Calculated properties

According to r2SCAN+U, Mg3VO4 (P2/c) has a theoretical energy band gap of 2.68 eV.
At the HSE06 hybrid DFT level, Ag$_{2}$HgSiTe$_{3}$Se (P1, no. 1) shows a theoretical energy band gap of 1.58 eV.
According to r2SCAN meta-GGA, RaMg$_{2}$Sb$_{2}$O$_{8}$ (R-3, no. 148) has a formation energy from the elements of -2.18 eV per atom.
According to strained cells' levels (r2SCAN, without spin-orbit coupling), Sr3(BO3)As (P63/mmc) has a deformation potential E$_{def}$ of the valence band of 2.6 eV.
According to r2SCAN with the gap of HSE06, with independent particles, the aluminum niobium oxide AlNbO$_{4}$ (P2/c, no. 13) has a largest principal value of the long-wavelength refractive index n$_{∞}$ of 2.20 and an oscillator energy in the single-oscillator model of refractive index dispersion of 8.4 eV.
At the HSE06 hybrid DFT level, hexagonal LiBH$_{4}$ shows a theoretical energy band gap of 8.13 eV.
According to r2SCAN meta-GGA, the gallium arsenide GaAs has a formation energy from the elements of -0.45 eV per atom. When it is measured, the formation enthalpy is -71 kJ/mol (298 K).
At the r2SCAN+U level, the copper cadmium oxide Cu$_{3}$CdO$_{4}$ (Pm-3n, no. 223) shows a V/N of 10.7 Å^3/atom.